Calculated properties

At the r2SCAN+D3(BJ) level, trigonal HfS6Se4Sn4 (P3m1) (ε_biax = +0.75% in the (0001) plane) shows an energy relative to the unstrained cell of 1.291 meV/atom and a mean in-plane stress, positive in tension of 1.123 GPa.

According to rMS-RPBEl, rhombohedral AlInN4Sc2 (R-3m) ((0001) plane strained biaxially by +1.5%, remaining dimensions unchanged) has an energy relative to the unstrained cell of 7.095 meV/atom and a mean in-plane stress, positive in tension of 7.192 GPa.

At the SevenNet-l3i5 (machine-learned potential) level, tetragonal Al2FeRh3 (P4/mmm) (uniaxial [100] strain of +1.5%) shows an energy relative to the unstrained cell of 0.594 meV/atom and a uniaxial stress, positive in tension of 0.946 GPa.

At the non-SCC DFTB (tight binding) level, w-BN (P63mc) (-0.5% biaxial strain in the (11-20) plane) shows an energy relative to the unstrained cell of 0.732 meV/atom and a mean in-plane stress, positive in tension of -3.733 GPa.

At the LDA level, rutile germanium dioxide (P42/mnm) (uniaxial [110] strain of +2%) shows an energy relative to the unstrained cell of 4.910 meV/atom and a uniaxial stress, positive in tension of 8.369 GPa.

According to GGA-PBEsol, rhombohedral cadmium sulfide (R3m) (ε_biax = +0.75% in the (0001) plane) has an energy relative to the unstrained cell of 0.831 meV/atom and a mean in-plane stress, positive in tension of 0.716 GPa.

According to PET-OMat-S (machine-learned potential), ThSi2-type yttrium disilicide (+3% [100] uniaxial strain, lateral dimensions fixed) has an energy relative to the unstrained cell of 5.067 meV/atom and a uniaxial stress, positive in tension of 2.671 GPa.

At the BLYP level, trigonal Al2NP (P3m1) (ε_biax = -1% in the (0001) plane) shows an energy relative to the unstrained cell of 2.295 meV/atom and a mean in-plane stress, positive in tension of -2.065 GPa.